{"compound": "IrGaO4", "space_group": "Cmmm", "method": "r2SCAN meta-GGA", "density of states within about 0.4 eV of the Fermi level [states/eV per atom]": 0.510}
{"compound": "Sc3Hf2AlRh6", "space_group": "Immm", "system": "-3.6% biaxial strain in the (010) plane, other dimensions held", "method": "r2SCAN meta-GGA", "density of states within about 0.4 eV of the Fermi level [states/eV per atom]": 0.555, "energy relative to the unstrained cell [meV/atom]": 50.74, "mean in-plane stress, positive in tension [GPa]": -14.79}